PBEsol predicts that Al<sub>2</sub>AsGaP<sub>2</sub> (P3m1) has a formation energy from the elements of -0.47 eV atom⁻¹.
MACE-MPA-0 (machine-learned potential) predicts that HfO<sub>7</sub>SnSr<sub>3</sub> (I4mm) has a formation energy from the elements of -2.94 eV atom⁻¹.
PBE gives Ho$_8$FeRh$_4$B$_{12}$ (C2/m) a formation energy from the elements of -0.41 eV atom⁻¹.
PBEsol predicts that MoN<sub>2</sub>Zr (P-3m1) has a formation energy from the elements of -1.03 eV atom⁻¹.
PBEsol gives CoMnS (P-43m) a formation energy from the elements of 0.06 eV atom⁻¹.
PBE predicts that Pb2HfSnO6 (P4/m) (remark: doubtful: it includes the strain energy of another functional's geometry) has a formation energy from the elements of -1.98 eV atom⁻¹.
PBE gives niobium diarsenide (Pa-3) a formation energy from the elements of 0.16 eV atom⁻¹.
r²SCAN predicts that As<sub>3</sub>Ga<sub>2</sub>In<sub>4</sub>P<sub>3</sub> (Cm) (remark: doubtful: it includes the strain energy of another functional's geometry) has a formation energy from the elements of -0.39 eV atom⁻¹.
LDA predicts that Sr2SnNbO6 (P4/mmm) (remark: doubtful: it includes the strain energy of another functional's geometry) has a formation energy from the elements of -2.86 eV atom⁻¹.
PBE gives ErCrB4 (Pbam) a formation energy from the elements of -0.69 eV atom⁻¹.
PBE gives YTi2S4I (P4/mmm) a formation energy from the elements of -1.36 eV atom⁻¹.
r²SCAN gives C<sub>2</sub>GeMn<sub>6</sub>Sn (P4/mmm) (remark: doubtful: it includes the strain energy of another functional's geometry) a formation energy from the elements of 0.05 eV atom⁻¹.